Simulation summary

## reaction Ru(tmm)(CO)3* + O* → Ru(tmm)(CO)2* + CO2* on Ru(0001), tmm: trimethylenemethane
rev-vdW-DF2 results
remark: this method puts whole depositions too far uphill
ΔE of reaction with adsorbates at infinite separation: 0.60 eV

## reaction MoCp(CO)2(NO)* → MoCp(CO)(NO)* + CO* on Mo(111)
r²SCAN+rVV10//rev-vdW-DF2 results
remark: this method puts whole depositions too far uphill
ΔE of reaction with adsorbates at infinite separation: -0.21 eV